r²SCAN run on Ti6V9Al (Pm-3m) finished: E_f = -0.1 eV atom⁻¹
r2SCAN+rVV10 run on BiP2O6F (P-1) finished: average volume per atom = 15 Å3/atom
r²SCAN run on trigonal MnScInAlO₆ (P31m) finished: calculated minimum vertical gap between the valence and conduction bands = 0.90 eV
r2SCAN+U run on orthorhombic Mn₆AlVO₁₆ (Fmmm) finished: calculated density = 4.96 g cm⁻³, energy above the convex hull of competing phases = 23 meV per atom
r2SCAN+rVV10 run on tetragonal Cu₃AsP (P4₂/nmc) finished: total magnetic moment per atom = 0.0 Bohr magnetons per atom
r2SCAN+rVV10 run on hexagonal ScTi₄P₅ (P6₃/mmc) finished: E_f = -1.4 eV atom⁻¹
r²SCAN run on ZrReB3 (Cmcm) finished: total magnetic moment per atom = 0.0 Bohr magnetons per atom
PET-OMat, harmonic, on a structure that the potential relaxed and DFT didn't run on tetragonal MnAuSi₂ (P4/nmm) finished: lowest zone-center optical phonon frequency (MLIP, imaginary shown as negative) = 7 cm-1, ML-potential frequency of the top Gamma-point phonon excluding the LO shift = 485 cm-1, lowest phonon frequency at cell-doubling wavevectors from a machine-learning potential (negative if imaginary) = -127 cm-1, imaginary soft-mode frequency from an ML potential (most negative value, 0 if none) = -127 cm-1, highest phonon frequency from a machine-learned interatomic potential = 485 cm-1
r²SCAN run on SrGaSn5 (C2/m) finished: total magnetic moment per atom = 0.0 Bohr magnetons per atom
r²SCAN run on orthorhombic Cr₃Ni₃Pd (Amm2) finished: maximum local magnetic moment = 2.85 μ_B, magnetization = 0.00 T, magnitude of the spin polarization at the Fermi level = 0.00 %
r2SCAN+rVV10 run on hexagonal CoRu₂S₆ (P6₃/mcm) finished: calculated density = 5.07 g cm⁻³, energy above the convex hull of competing phases = 311 meV per atom, cohesion energy = 4.44 eV atom⁻¹, electronic density of states at the Fermi level N(EF) = 0.19 per eV per atom
PBEsol run on tetragonal LuScRuAu (P4/nmm) finished: E_f = -0.7 eV atom⁻¹
r²SCAN run on trigonal Pt₄Au₅P (P-3m1) finished: E_f = 0.0 eV atom⁻¹
r²SCAN run on monoclinic Ti₆CN₃ (10-1) (P2₁/m) finished: E_surf = 2.2 J/m²
r2SCAN+rVV10 run on monoclinic CoSiTe₄ (C2/m) finished: calculated density = 5.52 g cm⁻³, energy above the convex hull of competing phases = 120 meV per atom, cohesion energy = 3.35 eV atom⁻¹
r²SCAN run on tetragonal Cu₂MgZrS₄ (100) (I-4) finished: E_surf = 0.7 J/m²